Simulation summary

- In4GaAlAs6 [P3m1]: PBEsol energy of formation -0.22 eV per atom